Relaxed structures from a DFT study of these cases:
- a Ga vacancy with added H near the interface of pseudomorphic Al0.25Ga0.75N on GaN(0001)
- a Ga vacancy near the interface of pseudomorphic Al0.25Ga0.75N on GaN(0001)

They can include metastable forms and reference structures, such as a clean host or a free molecule. Learned potentials proposed many of the starting structures, and made any amorphous part.

A periodic cell (Al20Ga139HN160, charge +1, net moment 3 μB), relaxed in HSE06:
320
Lattice="12.7344 0 0 0 11.0283 0 0 0 25.7721" pbc="T T T"
N -0.001 1.841 0.716
N 3.183 1.839 0.672
N 6.367 1.841 0.718
N 9.55 1.839 0.673
N 1.589 4.595 0.717
N 4.777 4.595 0.718
N 7.956 4.595 0.717
N 11.144 4.595 0.718
N -0.001 7.353 0.673
N 3.183 7.355 0.717
N 6.367 7.353 0.672
N 9.55 7.355 0.717
N 1.593 10.109 0.716
N 4.773 10.109 0.717
N 7.96 10.109 0.718
N 11.14 10.109 0.717
Ga 1.596 0.923 1.342
Ga 4.769 0.923 1.343
Ga 7.963 0.923 1.343
Ga 11.137 0.923 1.343
Ga 3.182 3.671 1.342
Ga 9.55 3.671 1.343
Ga 1.586 6.437 1.343
Ga 4.779 6.437 1.343
Ga 7.953 6.437 1.343
Ga 11.147 6.437 1.343
Ga -0.001 9.186 1.342
Ga 6.366 9.185 1.343
Ga -0.001 3.676 1.355
Ga 6.366 3.677 1.356
Ga 3.182 9.191 1.355
Ga 9.55 9.191 1.356
N 1.592 0.921 3.296
N 4.772 0.921 3.297
N 7.96 0.921 3.298
N 11.14 0.921 3.297
N 3.182 3.675 3.297
N 6.366 3.677 3.305
N 9.55 3.675 3.297
N 12.733 3.677 3.305
N 1.589 6.435 3.297
N 4.776 6.435 3.297
N 7.956 6.435 3.297
N 11.143 6.435 3.297
N -0.001 9.189 3.297
N 3.182 9.191 3.305
N 6.366 9.189 3.297
N 9.55 9.191 3.305
Ga -0.001 1.838 3.933
Ga 3.182 1.839 3.935
Ga 6.366 1.838 3.933
Ga 9.55 1.839 3.936
Ga 1.591 4.596 3.932
Ga 4.773 4.596 3.933
Ga 7.959 4.596 3.934
Ga 11.141 4.596 3.933
Ga -0.001 7.353 3.936
Ga 3.182 7.352 3.933
Ga 6.366 7.353 3.937
Ga 9.55 7.352 3.933
Ga 1.59 10.111 3.933
Ga 4.775 10.111 3.933
Ga 7.957 10.11 3.933
Ga 11.143 10.111 3.933
N -0.001 1.838 5.889
N 3.182 1.839 5.89
N 6.366 1.839 5.889
N 9.55 1.839 5.891
N 1.591 4.596 5.888
N 4.774 4.596 5.89
N 7.958 4.596 5.89
N 11.141 4.596 5.89
N 3.182 7.353 5.889
N 6.366 7.353 5.892
N 9.549 7.353 5.89
N 12.733 7.353 5.891
N 1.59 10.11 5.888
N 4.775 10.11 5.889
N 7.958 10.11 5.89
N 11.142 10.11 5.889
Ga 1.59 0.919 6.521
Ga 4.774 0.92 6.52
Ga 7.957 0.92 6.52
Ga 11.142 0.919 6.521
Ga -0.001 3.676 6.521
Ga 3.181 3.677 6.52
Ga 6.366 3.677 6.521
Ga 9.55 3.677 6.522
Ga 1.59 6.433 6.521
Ga 4.773 6.434 6.521
Ga 7.958 6.434 6.523
Ga 11.141 6.434 6.522
Ga -0.001 9.191 6.522
Ga 3.182 9.191 6.52
Ga 6.366 9.192 6.522
Ga 9.55 9.191 6.521
N 1.59 0.919 8.479
N 4.773 0.92 8.478
N 7.957 0.92 8.477
N 11.142 0.919 8.479
N -0.001 3.676 8.481
N 3.18 3.676 8.477
N 6.366 3.676 8.482
N 9.549 3.677 8.481
N 1.589 6.433 8.478
N 4.773 6.434 8.48
N 7.958 6.434 8.483
N 11.141 6.435 8.48
N -0.001 9.191 8.479
N 3.181 9.191 8.48
N 6.365 9.191 8.481
N 9.55 9.191 8.483
Ga -0.001 1.837 9.111
Ga 3.181 1.839 9.107
Ga 6.365 1.836 9.107
Ga 9.55 1.837 9.106
Ga 1.591 4.596 9.11
Ga 4.771 4.595 9.105
Ga 7.959 4.596 9.109
Ga 11.142 4.597 9.108
Ga -0.001 7.354 9.107
Ga 3.18 7.353 9.107
Ga 6.365 7.353 9.107
Ga 9.55 7.352 9.111
Ga 1.589 10.111 9.111
Ga 4.772 10.112 9.107
Ga 7.958 10.112 9.107
Ga 11.144 10.111 9.11
N -0.001 1.836 11.071
N 3.181 1.839 11.066
N 6.365 1.833 11.069
N 9.551 1.837 11.064
N 1.593 4.597 11.071
N 4.768 4.594 11.065
N 7.96 4.596 11.075
N 11.142 4.598 11.069
N -0.001 7.354 11.066
N 3.178 7.352 11.067
N 6.365 7.353 11.071
N 9.549 7.351 11.077
N 1.588 10.111 11.072
N 4.773 10.113 11.067
N 7.958 10.114 11.068
N 11.145 10.112 11.071
Ga 1.592 0.92 11.704
Ga 4.769 0.921 11.701
Ga 7.96 0.923 11.702
Ga 11.141 0.921 11.702
Ga 0.001 3.676 11.691
Ga 3.179 3.673 11.702
Ga 6.359 3.672 11.68
Ga 9.556 3.671 11.692
Ga 1.587 6.434 11.702
Ga 4.766 6.431 11.688
Ga 7.956 6.434 11.691
Ga 11.148 6.434 11.699
Ga 0 9.189 11.703
Ga 3.181 9.191 11.691
Ga 6.365 9.199 11.688
Ga 9.551 9.196 11.688
N -0.001 3.676 13.645
N 6.358 3.674 13.633
N 3.183 9.189 13.645
N 9.55 9.194 13.644
N 1.62 0.936 13.669
N 4.742 0.937 13.667
N 7.988 0.94 13.67
N 11.113 0.937 13.668
N 3.181 3.641 13.669
N 9.557 3.641 13.657
N 1.56 6.45 13.668
N 4.795 6.444 13.652
N 7.929 6.452 13.686
N 11.173 6.451 13.668
N 0 9.156 13.669
N 6.368 9.167 13.653
Ga 7.956 4.589 14.227
Al 6.354 7.359 14.196
Ga 0.001 1.84 14.28
Al 3.18 1.838 14.266
Ga 6.362 1.838 14.275
Al 9.553 1.838 14.263
Ga 1.589 4.595 14.279
Ga 4.771 4.593 14.273
Ga 11.146 4.594 14.274
Al 0.002 7.354 14.265
Ga 3.179 7.353 14.276
Ga 9.557 7.36 14.252
Ga 1.593 10.109 14.281
Ga 4.771 10.111 14.275
Ga 7.96 10.113 14.276
Ga 11.145 10.112 14.278
N 6.158 7.474 16.087
N 3.179 1.838 16.166
N 9.559 1.828 16.165
N 0.002 1.874 16.241
N 6.357 1.857 16.24
N 7.928 4.319 16.161
N 1.559 4.579 16.241
N 4.796 4.573 16.241
N 11.179 4.58 16.241
N 0.001 7.354 16.165
N 3.175 7.385 16.24
N 9.616 7.43 16.222
N 1.623 10.091 16.242
N 4.739 10.095 16.239
N 7.992 10.098 16.242
N 11.119 10.093 16.24
H 8.785 6.934 16.542
Ga 1.597 0.92 16.847
Ga 4.751 0.921 16.849
Ga 7.967 0.932 16.849
Ga 11.15 0.919 16.847
Al 0.008 3.673 16.843
Ga 3.167 3.662 16.849
Ga 1.578 6.434 16.847
Ga 0.006 9.183 16.848
Al 3.18 9.188 16.843
Al 6.305 3.638 16.867
Ga 9.607 3.641 16.868
Ga 4.738 6.405 16.872
Ga 11.182 6.425 16.856
Ga 6.372 9.239 16.871
Al 9.558 9.232 16.854
N -0.001 3.678 18.735
N 6.357 3.673 18.743
N 3.183 9.19 18.735
N 9.553 9.198 18.738
N 1.624 0.939 18.804
N 4.739 0.94 18.804
N 7.991 0.94 18.806
N 11.113 0.938 18.803
N 3.182 3.64 18.805
N 9.559 3.635 18.809
N 4.799 6.449 18.811
N 1.558 6.45 18.803
N 11.182 6.451 18.805
N 0.001 9.153 18.805
N 6.366 9.163 18.81
N 7.931 6.453 19.051
Ga 0.003 1.848 19.416
Al 3.179 1.84 19.415
Ga 6.362 1.834 19.422
Al 9.556 1.829 19.418
Ga 7.953 4.536 19.426
Ga 1.583 4.591 19.417
Ga 4.773 4.589 19.431
Ga 11.158 4.591 19.426
Al 0.009 7.356 19.416
Ga 3.17 7.364 19.42
Al 6.312 7.385 19.433
Ga 9.603 7.39 19.434
Ga 1.598 10.108 19.414
Ga 4.756 10.114 19.421
Ga 7.969 10.111 19.427
Ga 11.146 10.113 19.419
N 3.183 1.839 21.3
N 9.552 1.838 21.302
N 0.001 7.353 21.301
N 6.36 7.357 21.311
N 0 1.877 21.369
N 6.366 1.874 21.371
N 1.559 4.577 21.37
N 4.806 4.577 21.377
N 7.927 4.57 21.377
N 11.175 4.578 21.374
N 3.182 7.39 21.371
N 9.558 7.394 21.382
N 1.624 10.091 21.368
N 4.742 10.092 21.371
N 7.992 10.093 21.375
N 11.111 10.092 21.37
Ga 1.599 0.923 21.98
Ga 4.764 0.925 21.983
Ga 7.967 0.927 21.985
Ga 11.138 0.925 21.982
Al 0.002 3.675 21.982
Ga 3.179 3.666 21.983
Al 6.362 3.672 21.987
Ga 9.557 3.664 21.987
Ga 1.583 6.437 21.983
Ga 4.774 6.435 21.989
Ga 7.951 6.438 21.982
Ga 11.158 6.436 21.989
Ga 0.002 9.183 21.981
Al 3.181 9.191 21.982
Ga 6.366 9.191 21.989
Al 9.553 9.199 21.988
N 1.625 0.939 23.931
N 4.74 0.94 23.933
N 7.993 0.94 23.934
N 11.108 0.94 23.933
N 3.182 3.637 23.933
N 9.551 3.637 23.935
N -0.001 3.677 23.871
N 6.366 3.676 23.873
N 1.557 6.454 23.933
N 4.808 6.454 23.936
N 7.924 6.454 23.93
N 11.177 6.453 23.936
N 0 9.151 23.932
N 3.183 9.191 23.87
N 6.367 9.153 23.936
N 9.55 9.192 23.874
Ga 0 1.844 24.54
Al 3.182 1.839 24.549
Ga 6.366 1.843 24.542
Ga 1.586 4.593 24.541
Ga 4.778 4.592 24.542
Ga 7.954 4.593 24.541
Ga 11.148 4.592 24.542
Ga 3.182 7.359 24.542
Al 6.367 7.353 24.549
Ga 9.55 7.359 24.541
Ga 1.596 10.108 24.539
Ga 4.769 10.108 24.542
Ga 7.963 10.109 24.543
Ga 11.139 10.108 24.541
Al 9.551 1.838 24.55
Al 0.001 7.354 24.55

A periodic cell (Al20Ga139HN160, net moment 2 μB), relaxed in HSE06:
320
Lattice="12.7344 0 0 0 11.0283 0 0 0 25.7721" pbc="T T T"
N -0.001 1.84 0.714
N 3.182 1.838 0.67
N 6.366 1.84 0.714
N 9.55 1.838 0.669
N 1.589 4.594 0.714
N 4.776 4.594 0.714
N 7.956 4.594 0.712
N 11.143 4.594 0.714
N -0.001 7.352 0.67
N 3.182 7.354 0.715
N 6.367 7.352 0.668
N 9.549 7.354 0.712
N 1.593 10.108 0.714
N 4.772 10.108 0.715
N 7.96 10.108 0.714
N 11.14 10.108 0.714
Ga 1.595 0.922 1.338
Ga 4.769 0.922 1.338
Ga 7.963 0.922 1.338
Ga 11.137 0.922 1.338
Ga 3.182 3.67 1.338
Ga 6.367 3.676 1.35
Ga 9.549 3.67 1.337
Ga 1.586 6.435 1.338
Ga 4.779 6.436 1.337
Ga 7.953 6.435 1.337
Ga 11.146 6.436 1.337
Ga -0.001 9.184 1.338
Ga 6.366 9.184 1.338
Ga 12.733 3.676 1.351
Ga 3.182 9.19 1.351
Ga 9.55 9.19 1.351
N 1.592 0.92 3.294
N 4.772 0.92 3.294
N 7.96 0.92 3.294
N 11.14 0.92 3.294
N 3.182 3.674 3.294
N 6.366 3.677 3.301
N 9.55 3.675 3.293
N 12.733 3.676 3.302
N 1.589 6.435 3.294
N 4.776 6.435 3.294
N 7.956 6.435 3.293
N 11.143 6.435 3.293
N -0.001 9.188 3.294
N 3.182 9.191 3.303
N 6.366 9.188 3.294
N 9.55 9.191 3.302
Ga -0.001 1.837 3.932
Ga 3.182 1.838 3.934
Ga 6.366 1.838 3.931
Ga 9.55 1.839 3.934
Ga 1.591 4.596 3.931
Ga 4.774 4.596 3.931
Ga 7.959 4.596 3.931
Ga 11.14 4.596 3.931
Ga 3.183 7.351 3.931
Ga 6.366 7.353 3.934
Ga 9.55 7.352 3.931
Ga 12.733 7.353 3.935
Ga 1.59 10.11 3.932
Ga 4.775 10.11 3.931
Ga 7.957 10.11 3.931
Ga 11.142 10.11 3.932
N -0.001 1.839 5.887
N 3.182 1.839 5.888
N 6.366 1.839 5.886
N 9.55 1.839 5.888
N 1.591 4.596 5.886
N 4.774 4.596 5.886
N 7.959 4.597 5.886
N 11.141 4.597 5.887
N -0.001 7.354 5.889
N 3.183 7.353 5.887
N 6.366 7.354 5.889
N 9.55 7.353 5.887
N 1.59 10.111 5.887
N 4.775 10.111 5.887
N 7.958 10.111 5.887
N 11.142 10.111 5.887
Ga 1.59 0.92 6.524
Ga 4.775 0.921 6.523
Ga 7.958 0.921 6.523
Ga 11.142 0.92 6.524
Ga 3.182 3.677 6.523
Ga 6.367 3.677 6.523
Ga 9.55 3.678 6.523
Ga 12.733 3.677 6.524
Ga 1.591 6.434 6.523
Ga 4.774 6.434 6.523
Ga 7.959 6.434 6.524
Ga 11.141 6.434 6.524
Ga -0.001 9.192 6.524
Ga 3.182 9.192 6.523
Ga 6.366 9.192 6.524
Ga 9.55 9.191 6.524
N 1.59 0.921 8.479
N 4.775 0.922 8.478
N 7.958 0.922 8.477
N 11.141 0.921 8.479
N 3.182 3.678 8.477
N 6.367 3.678 8.479
N 9.55 3.678 8.477
N 12.733 3.678 8.481
N 1.59 6.434 8.477
N 4.774 6.435 8.478
N 7.959 6.435 8.478
N 11.141 6.435 8.479
N -0.001 9.193 8.479
N 3.182 9.193 8.479
N 6.366 9.193 8.479
N 9.55 9.192 8.481
Ga -0.001 1.839 9.117
Ga 3.183 1.84 9.114
Ga 6.367 1.84 9.117
Ga 9.55 1.841 9.115
Ga 1.592 4.597 9.116
Ga 4.774 4.595 9.113
Ga 7.959 4.597 9.116
Ga 11.14 4.597 9.117
Ga -0.001 7.354 9.113
Ga 3.181 7.353 9.113
Ga 6.367 7.354 9.113
Ga 9.55 7.353 9.116
Ga 1.59 10.112 9.116
Ga 4.774 10.113 9.114
Ga 7.958 10.114 9.114
Ga 11.143 10.113 9.116
N -0.001 1.837 11.073
N 3.182 1.84 11.067
N 6.367 1.839 11.072
N 9.55 1.843 11.068
N 1.593 4.598 11.072
N 4.771 4.595 11.067
N 7.96 4.599 11.069
N 11.139 4.598 11.071
N 0 7.355 11.066
N 3.18 7.353 11.068
N 6.366 7.355 11.068
N 9.55 7.353 11.074
N 1.589 10.112 11.073
N 4.775 10.115 11.069
N 7.958 10.117 11.069
N 11.145 10.115 11.072
Ga 1.593 0.922 11.711
Ga 4.774 0.925 11.712
Ga 7.96 0.927 11.714
Ga 11.138 0.925 11.712
Ga 3.183 3.675 11.711
Ga 6.369 3.681 11.706
Ga 9.547 3.679 11.72
Ga 12.732 3.678 11.7
Ga 1.589 6.435 11.709
Ga 4.771 6.432 11.697
Ga 7.958 6.431 11.71
Ga 11.146 6.435 11.707
Ga -0.001 9.191 11.71
Ga 3.183 9.192 11.699
Ga 6.367 9.197 11.698
Ga 9.55 9.196 11.696
N -0.001 3.678 13.648
N 6.365 3.684 13.645
N 3.185 9.19 13.649
N 9.551 9.197 13.645
N 1.621 0.936 13.672
N 4.745 0.94 13.672
N 7.988 0.944 13.675
N 11.111 0.941 13.672
N 3.18 3.641 13.671
N 9.549 3.65 13.671
N 4.798 6.446 13.654
N 1.561 6.451 13.67
N 7.931 6.456 13.674
N 11.175 6.453 13.668
N 0 9.157 13.672
N 6.368 9.167 13.657
Al 6.366 7.352 14.212
Ga -0.001 1.842 14.287
Al 3.182 1.838 14.273
Ga 6.367 1.853 14.296
Al 9.549 1.85 14.282
Ga 1.589 4.593 14.288
Ga 4.779 4.591 14.286
Ga 11.139 4.593 14.288
Al 0.001 7.353 14.27
Ga 3.185 7.352 14.285
Ga 9.55 7.356 14.259
Ga 1.594 10.109 14.287
Ga 4.775 10.113 14.284
Ga 7.96 10.117 14.283
Ga 11.142 10.115 14.286
Ga 7.953 4.606 14.355
N 6.165 7.47 16.094
N 3.177 1.834 16.169
N 9.564 1.831 16.175
N 0.003 1.87 16.245
N 7.92 4.504 16.245
N 1.558 4.574 16.246
N 4.796 4.567 16.245
N 11.176 4.575 16.246
N 0.004 7.353 16.168
N 3.175 7.381 16.245
N 9.617 7.429 16.221
N 1.624 10.088 16.246
N 4.739 10.094 16.245
N 7.992 10.101 16.246
N 11.118 10.091 16.245
N 6.351 1.863 16.252
H 8.808 6.873 16.514
Ga 1.597 0.92 16.848
Ga 4.762 0.929 16.849
Ga 7.967 0.947 16.844
Ga 11.137 0.927 16.847
Ga 3.179 3.661 16.848
Al 6.388 3.692 16.841
Ga 9.518 3.694 16.84
Al 12.73 3.671 16.844
Ga 1.58 6.43 16.846
Ga 11.175 6.418 16.848
Ga 0.003 9.181 16.848
Al 3.183 9.184 16.844
Ga 4.755 6.398 16.865
Ga 6.377 9.23 16.87
Al 9.553 9.223 16.852
N -0.001 3.674 18.739
N 6.356 3.665 18.745
N 3.182 9.186 18.739
N 9.552 9.196 18.74
N 1.623 0.935 18.808
N 4.735 0.935 18.809
N 7.99 0.936 18.808
N 11.114 0.934 18.808
N 3.18 3.636 18.809
N 9.559 3.629 18.81
N 1.557 6.447 18.806
N 4.798 6.446 18.811
N 11.182 6.449 18.803
N 0.001 9.149 18.807
N 6.364 9.162 18.813
N 7.928 6.451 19.043
Ga 0 1.845 19.411
Al 3.179 1.837 19.412
Ga 6.362 1.839 19.41
Al 9.554 1.834 19.407
Ga 7.952 4.543 19.396
Ga 1.583 4.587 19.412
Ga 4.781 4.581 19.418
Ga 11.147 4.584 19.411
Al 0.005 7.35 19.411
Ga 3.172 7.358 19.414
Al 6.319 7.376 19.42
Ga 9.594 7.38 19.418
Ga 1.597 10.105 19.411
Ga 4.757 10.112 19.416
Ga 7.968 10.111 19.42
Ga 11.143 10.11 19.413
N 3.181 1.836 21.302
N 9.551 1.834 21.3
N 0 7.351 21.301
N 6.357 7.356 21.308
N 0 1.874 21.371
N 6.364 1.87 21.371
N 1.558 4.575 21.371
N 4.804 4.574 21.375
N 7.925 4.566 21.372
N 11.175 4.575 21.371
N 3.181 7.388 21.371
N 9.557 7.392 21.377
N 1.623 10.089 21.37
N 4.74 10.089 21.372
N 7.991 10.089 21.374
N 11.111 10.089 21.371
Ga 1.598 0.922 21.974
Ga 4.765 0.923 21.976
Ga 7.966 0.925 21.975
Ga 11.135 0.923 21.975
Al -0.001 3.674 21.975
Ga 3.18 3.665 21.976
Al 6.364 3.671 21.976
Ga 9.552 3.663 21.973
Ga 1.582 6.434 21.976
Ga 4.775 6.432 21.98
Ga 7.95 6.431 21.966
Ga 11.154 6.433 21.978
Ga 0 9.18 21.975
Al 3.181 9.188 21.977
Ga 6.365 9.186 21.98
Al 9.552 9.193 21.98
N 1.625 0.937 23.931
N 4.739 0.937 23.932
N 7.992 0.938 23.931
N 11.107 0.938 23.931
N 3.181 3.635 23.932
N 9.55 3.635 23.93
N -0.001 3.675 23.868
N 6.365 3.674 23.869
N 1.556 6.452 23.931
N 4.807 6.452 23.933
N 7.923 6.452 23.925
N 11.176 6.452 23.933
N -0.001 9.149 23.931
N 3.182 9.189 23.869
N 6.366 9.151 23.933
N 9.55 9.19 23.871
Ga -0.001 1.842 24.533
Al 3.182 1.837 24.543
Ga 6.366 1.842 24.534
Al 9.55 1.837 24.543
Ga 1.586 4.591 24.534
Ga 4.778 4.59 24.534
Ga 7.954 4.591 24.53
Ga 11.146 4.59 24.534
Al -0.001 7.351 24.544
Ga 3.182 7.356 24.535
Al 6.367 7.351 24.541
Ga 9.549 7.356 24.532
Ga 1.595 10.106 24.534
Ga 4.769 10.106 24.535
Ga 7.963 10.107 24.535
Ga 11.138 10.106 24.535

A periodic cell (Al20Ga139HN160, charge -1, net moment 1 μB), relaxed in HSE06:
320
Lattice="12.7344 0 0 0 11.0283 0 0 0 25.7721" pbc="T T T"
N -0.001 1.841 0.709
N 3.182 1.839 0.666
N 6.366 1.841 0.709
N 9.55 1.839 0.664
N 1.589 4.595 0.71
N 4.776 4.594 0.71
N 7.956 4.595 0.705
N 11.143 4.595 0.707
N -0.001 7.353 0.664
N 3.182 7.355 0.71
N 6.367 7.353 0.663
N 9.549 7.355 0.705
N 1.593 10.109 0.709
N 4.772 10.109 0.71
N 7.96 10.109 0.709
N 11.14 10.109 0.708
Ga 1.595 0.922 1.332
Ga 4.77 0.923 1.332
Ga 7.963 0.923 1.331
Ga 11.136 0.922 1.331
Ga 3.182 3.671 1.332
Ga 6.367 3.677 1.343
Ga 9.549 3.672 1.329
Ga 12.733 3.677 1.344
Ga 1.585 6.437 1.332
Ga 4.779 6.437 1.331
Ga 7.954 6.436 1.329
Ga 11.145 6.437 1.329
Ga 3.182 9.191 1.346
Ga 6.366 9.185 1.331
Ga 9.55 9.19 1.343
Ga 12.733 9.185 1.331
N 1.592 0.921 3.289
N 4.772 0.921 3.289
N 7.959 0.921 3.288
N 11.139 0.921 3.288
N 3.182 3.675 3.289
N 6.365 3.677 3.296
N 9.549 3.675 3.287
N 12.732 3.677 3.297
N 1.588 6.435 3.289
N 4.776 6.435 3.288
N 7.955 6.435 3.287
N 11.143 6.435 3.287
N 3.182 9.191 3.298
N 6.365 9.189 3.288
N 9.549 9.191 3.295
N 12.733 9.189 3.289
Ga 3.182 1.839 3.932
Ga 6.366 1.838 3.928
Ga 9.549 1.839 3.93
Ga 12.732 1.838 3.928
Ga 1.591 4.596 3.928
Ga 4.773 4.597 3.928
Ga 7.958 4.597 3.927
Ga 11.14 4.597 3.927
Ga 3.182 7.352 3.928
Ga 6.366 7.353 3.93
Ga 9.549 7.352 3.927
Ga 12.732 7.353 3.931
Ga 1.589 10.111 3.929
Ga 4.775 10.111 3.928
Ga 7.957 10.111 3.927
Ga 11.142 10.111 3.927
N 3.181 1.839 5.885
N 6.365 1.839 5.882
N 9.549 1.839 5.883
N 12.732 1.839 5.882
N 1.59 4.596 5.882
N 4.773 4.597 5.882
N 7.957 4.597 5.88
N 11.14 4.596 5.881
N 3.182 7.353 5.883
N 6.365 7.354 5.883
N 9.549 7.353 5.88
N 12.732 7.354 5.883
N 1.589 10.111 5.883
N 4.774 10.111 5.883
N 7.956 10.111 5.881
N 11.141 10.111 5.882
Ga 1.589 0.92 6.525
Ga 4.774 0.92 6.524
Ga 7.957 0.92 6.523
Ga 11.14 0.92 6.524
Ga 3.181 3.678 6.524
Ga 6.365 3.677 6.523
Ga 9.549 3.678 6.523
Ga 12.731 3.677 6.524
Ga 1.589 6.434 6.524
Ga 4.773 6.434 6.524
Ga 7.957 6.434 6.523
Ga 11.14 6.434 6.523
Ga 3.181 9.191 6.524
Ga 6.365 9.192 6.524
Ga 9.549 9.191 6.523
Ga 12.732 9.192 6.524
N 1.588 0.92 8.476
N 4.773 0.92 8.475
N 7.956 0.921 8.473
N 11.14 0.92 8.475
N 3.18 3.677 8.475
N 6.365 3.678 8.475
N 9.548 3.678 8.472
N 12.731 3.677 8.477
N 1.589 6.434 8.475
N 4.773 6.435 8.475
N 7.957 6.435 8.472
N 11.139 6.435 8.473
N 3.18 9.192 8.478
N 6.365 9.192 8.475
N 9.548 9.192 8.476
N 12.731 9.192 8.475
Ga 3.181 1.839 9.117
Ga 6.366 1.839 9.12
Ga 9.548 1.841 9.118
Ga 12.73 1.839 9.12
Ga 1.589 4.597 9.12
Ga 4.772 4.596 9.118
Ga 7.958 4.598 9.12
Ga 11.137 4.598 9.12
Ga 3.18 7.352 9.118
Ga 6.367 7.353 9.119
Ga 9.548 7.352 9.12
Ga 12.73 7.353 9.118
Ga 1.587 10.111 9.12
Ga 4.774 10.111 9.119
Ga 7.956 10.113 9.119
Ga 11.14 10.111 9.12
N 3.18 1.839 11.066
N 6.365 1.837 11.069
N 9.548 1.841 11.064
N 12.731 1.837 11.071
N 1.591 4.598 11.071
N 4.769 4.597 11.067
N 7.959 4.599 11.065
N 11.137 4.599 11.067
N 3.179 7.351 11.07
N 6.367 7.353 11.067
N 9.548 7.351 11.066
N 12.73 7.354 11.065
N 1.585 10.111 11.072
N 4.774 10.113 11.07
N 7.954 10.115 11.068
N 11.142 10.113 11.069
Ga 1.589 0.922 11.716
Ga 4.773 0.923 11.717
Ga 7.96 0.924 11.72
Ga 11.135 0.922 11.72
Ga 3.181 3.676 11.716
Ga 6.369 3.681 11.71
Ga 9.546 3.679 11.726
Ga 12.727 3.68 11.706
Ga 1.583 6.436 11.716
Ga 4.775 6.434 11.711
Ga 7.962 6.432 11.731
Ga 11.137 6.437 11.726
Ga 3.18 9.191 11.704
Ga 6.367 9.192 11.711
Ga 9.547 9.188 11.711
Ga 12.727 9.188 11.72
N 6.36 3.679 13.64
N 12.733 3.677 13.648
N 3.18 9.19 13.649
N 9.545 9.196 13.641
N 1.618 0.935 13.672
N 4.742 0.936 13.671
N 7.986 0.944 13.674
N 11.11 0.94 13.671
N 3.179 3.64 13.671
N 9.55 3.647 13.666
N 11.17 6.45 13.667
N 1.559 6.451 13.671
N 4.8 6.451 13.666
N 7.927 6.453 13.672
N 6.364 9.162 13.666
N 12.729 9.155 13.674
Al 6.373 7.35 14.243
Al 3.181 1.837 14.276
Ga 12.728 1.843 14.293
Ga 6.367 1.853 14.301
Al 9.549 1.852 14.287
Ga 1.585 4.594 14.292
Ga 4.781 4.59 14.29
Ga 11.134 4.601 14.297
Al 12.722 7.349 14.287
Ga 3.18 7.351 14.291
Ga 1.587 10.106 14.293
Ga 4.773 10.109 14.29
Ga 7.966 10.113 14.293
Ga 11.129 10.107 14.303
Ga 7.953 4.607 14.367
Ga 9.539 7.354 14.368
N 6.317 7.382 16.146
N 3.179 1.83 16.171
N 9.568 1.83 16.177
N 0.011 1.884 16.248
N 7.904 4.456 16.237
N 1.565 4.574 16.248
N 4.797 4.565 16.246
N 11.177 4.579 16.248
N 0.028 7.346 16.175
N 3.196 7.379 16.248
N 9.65 7.471 16.237
N 1.627 10.088 16.249
N 4.745 10.076 16.247
N 7.995 10.104 16.248
N 6.34 1.842 16.253
N 11.134 10.126 16.254
H 7.17 6.891 16.44
Ga 1.595 0.92 16.845
Ga 4.761 0.908 16.845
Ga 7.972 0.939 16.837
Ga 11.142 0.938 16.847
Ga 3.182 3.66 16.845
Al 6.386 3.669 16.833
Ga 9.511 3.705 16.827
Al 12.726 3.686 16.842
Ga 1.587 6.434 16.844
Ga 4.782 6.411 16.847
Ga 11.103 6.456 16.827
Al 3.184 9.181 16.842
Ga 6.388 9.199 16.846
Al 9.568 9.179 16.832
Ga 12.726 9.172 16.838
N 0.003 3.678 18.741
N 6.352 3.661 18.744
N 3.183 9.186 18.74
N 9.558 9.21 18.744
N 1.624 0.936 18.809
N 4.734 0.932 18.81
N 7.991 0.94 18.808
N 11.118 0.943 18.814
N 3.182 3.636 18.809
N 9.56 3.632 18.808
N 1.564 6.448 18.809
N 4.802 6.448 18.807
N 11.189 6.449 18.808
N 0.002 9.151 18.808
N 6.365 9.16 18.806
N 7.926 6.453 19.058
Al 3.181 1.837 19.406
Ga 6.363 1.837 19.402
Al 9.555 1.838 19.399
Ga 0.002 1.85 19.406
Ga 7.954 4.543 19.377
Ga 1.585 4.59 19.405
Ga 4.783 4.584 19.407
Ga 11.146 4.594 19.397
Al 0.004 7.349 19.399
Ga 3.177 7.357 19.406
Al 6.319 7.381 19.419
Ga 9.594 7.384 19.376
Ga 1.596 10.104 19.403
Ga 4.762 10.108 19.406
Ga 7.972 10.11 19.403
Ga 11.143 10.114 19.402
N 3.183 1.838 21.301
N 9.551 1.836 21.299
N 0.004 7.353 21.297
N 6.356 7.358 21.309
N 0.002 1.877 21.371
N 6.364 1.871 21.37
N 1.56 4.576 21.37
N 4.805 4.576 21.371
N 7.925 4.568 21.366
N 11.176 4.576 21.369
N 3.183 7.389 21.37
N 9.558 7.395 21.365
N 1.625 10.091 21.369
N 4.741 10.09 21.37
N 7.99 10.091 21.37
N 11.114 10.093 21.37
Ga 7.956 6.435 21.95
Ga 1.598 0.923 21.967
Ga 4.766 0.923 21.967
Ga 7.967 0.925 21.964
Ga 11.136 0.924 21.965
Al -0.001 3.677 21.968
Ga 3.182 3.667 21.968
Al 6.366 3.673 21.965
Ga 9.552 3.667 21.96
Ga 1.583 6.437 21.966
Ga 4.777 6.433 21.973
Ga 11.152 6.437 21.96
Ga 0 9.181 21.964
Al 3.182 9.19 21.969
Ga 6.368 9.189 21.972
Al 9.553 9.193 21.964
N 1.625 0.939 23.928
N 4.739 0.938 23.929
N 7.993 0.94 23.927
N 11.108 0.94 23.928
N 3.182 3.636 23.929
N 9.55 3.637 23.925
N 0 3.677 23.866
N 6.365 3.676 23.864
N 1.557 6.453 23.928
N 4.808 6.452 23.931
N 7.924 6.453 23.918
N 11.177 6.454 23.925
N 0 9.151 23.927
N 3.183 9.19 23.866
N 6.366 9.152 23.93
N 9.55 9.192 23.863
Ga -0.001 1.843 24.525
Al 3.182 1.838 24.536
Ga 6.367 1.843 24.525
Al 9.55 1.839 24.534
Ga 1.586 4.593 24.526
Ga 4.779 4.591 24.526
Ga 7.954 4.594 24.52
Ga 11.146 4.594 24.523
Al -0.001 7.352 24.534
Ga 3.182 7.357 24.527
Al 6.368 7.352 24.532
Ga 9.55 7.357 24.519
Ga 1.595 10.107 24.526
Ga 4.77 10.107 24.527
Ga 7.964 10.108 24.525
Ga 11.138 10.107 24.523
